First-principles data

Task: estimate the optPBE-vdW result for the CuO (100) surface (space group I4/m) (10.3 Å slab).
Answer: electron work function 5.00 eV
In experiments on CuO (tenorite, C2/c), the work function is 5.3 eV.

Task: estimate the rSCAN result for PbSnLa2Cs2F12 (space group P3) (remark: doubtful).
Answer: hole effective mass (harmonic mean over directions) 6.098 m_0

Q: What does DFT (PBEsol) give for a neutral Sc vacancy (next to 12 Ni and 4 Sc) in Sc3Ni8In (space group P3m1) (36-atom cell)?
A: The density of states N(E) averaged over approximately E_F ± 0.4 eV is 0.936 states/eV per atom.

Q: What does DFT (PBEsol) give for the neutral Al vacancy (next to 6 Al, 2 Co and 6 Ru) in Al2CoRu (space group Pmm2) (24-atom host supercell, chemical potentials taken from the elemental phases)?
A: The formation enthalpy is 4.42 eV.

Task: estimate the PET-OMat-S (machine-learned potential) result for Hf3Pd3Bi2Sb (space group P-6).
Answer: volume per atom 20.9 Å³ per atom

Q: What does DFT (r2SCAN) give for a C-on-As substitution (site 2 of 2) in In7P2As2Sb3 (space group Cm) (on 1 of 6 sublattice sites)?
A: The unit-cell edge length a is 7.541 Å, the b lattice parameter is 4.351 Å, the c lattice constant is 25.38 Å, the average nearest-neighbor distance at the 4-coordinate dopant site is 2.253 Å and the atomic volume change ΔΩ/Ω_0 is -3.002 %.

Q: What does PBEsol+SOC give for the Al4FeMn (101) surface (space group P4/mmm) (5.6 Å slab) (remark: doubtful)?
A: The magnetic moment is 0.56 μB/atom.

Q: What does MS1 give for a Ce-on-Th substitution in ThLa2CaN4 (space group I4/mmm) (on 1 of 4 sublattice sites) (remark: doubtful: it includes the strain energy of another functional's geometry)?
A: The ΔE_sub is 0.40 eV.

Task: estimate the MS2 result for neutral H at an interstitial site in In2Mg7 (space group P-31m) (27-atom supercell, In-rich conditions) (remark: doubtful: it includes the strain energy of another functional's geometry).
Answer: formation enthalpy -0.11 eV

Q: What does hybrid DFT (HSE06) give for an Au-on-Zn substitution in Zn2HgCdS4 (space group P-42m) (on 1 of 8 sublattice sites) (remark: doubtful: it includes the strain energy of another functional's geometry)?
A: The ΔE_sub is 3.15 eV.

Q: What does HSE06@PBE give for a 2D slab of Mo2WSe6 (space group Cm) (number of layers: 1)?
A: The calculated min. direct gap is 1.968 eV.

Q: What does DFT (PBEsol) give for CuAuPtTi (space group I-4m2)?
A: The formation enthalpy is -0.51 eV atom⁻¹.

Task: estimate the DFT (r2SCAN) result for In2Sc3Mg (space group P4/mmm).
Answer: volume per atom 22.4 Å³ per atom

Q: What does BEEF-vdW give for a Sn-on-In substitution in a sheet of In2Po5 (on 1 of 10 sublattice sites)?
A: The electron work function is 4.33 eV.

Task: estimate the DFT (PBEsol) result for Na2K2OBr2 (space group I4/mmm).
Answer: incompressibility 19 GPa

Q: What does DFT (r2SCAN) give for a neutral Mn antisite on the Pt site (5-fold site) in Sn4Pt3MnBa2 (space group P-4m2) (30 atoms/cell)?
A: The density of states N(E) averaged over approximately E_F ± 0.4 eV is 0.479 states/eV per atom, the spin polarisation of the electronic states near the Fermi level is -2.06 %, the total magnetization of the cell is 15.89 Bohr magnetons and the largest atomic spin magnetic moment is 4.186 Bohr magnetons.

Task: estimate the DFT (PBEsol) result for a Pb-on-Cu substitution in CuURbS3 (space group Cmcm) (on 1 of 6 sublattice sites).
Answer: unit-cell edge length a 3.963 Å, b lattice parameter 14.68 Å, c lattice constant 10.12 Å, average nearest-neighbor distance at the 4-coordinate dopant site 2.782 Å and atomic volume change ΔΩ/Ω_0 3.187 %

Q: What does N12 give for NiCuPd8Fe (space group Cm)?
A: The density of states N(E) averaged over approximately E_F ± 0.4 eV is 1.206 states/eV per atom, the spin polarisation of the electronic states near the Fermi level is -34.16 % and the largest atomic spin magnetic moment is 3.146 Bohr magnetons.

Task: estimate the hybrid DFT (HSE06) result for Ru2Ba3NaO9 (space group P-3m1).
Answer: density of states N(E) averaged over approximately E_F ± 0.4 eV 0.420 states/eV per atom

Task: estimate the OFR2 result for Ni2HfSi2 (space group I4/mmm).
Answer: density of states N(E) averaged over approximately E_F ± 0.4 eV 0.555 states/eV per atom

Q: What does DFT (PBEsol) give for BiAg3Ca4 (space group R-3m)?
A: The density of states N(E) averaged over approximately E_F ± 0.4 eV is 0.538 states/eV per atom.

Task: estimate the MACE-MPA-0 (machine-learned potential) result for HgZr (space group P4/mmm).
Answer: single-crystal elastic constant C44 65.83 GPa, Poisson's ratio (Voigt–Reuss–Hill average) 0.317, polycrystalline longitudinal elastic wave velocity v_l 3.679 km s⁻¹, transverse acoustic velocity v_T in polycrystalline form 1.906 km s⁻¹ and θ_D from the mean sound velocity 228.4 K

Q: What does hybrid DFT (HSE06) give for the WV8 (101) surface (space group I4/mmm) (11.3 Å slab)?
A: The calculated energy gap is 0.00 eV.

Q: What does rev-vdW-DF2 give for a Fe-on-W substitution (site 2 of 2) in MoW2NbS8 (space group Pmm2) (on 1 of 4 sublattice sites)?
A: The ΔE_sub is 2.54 eV.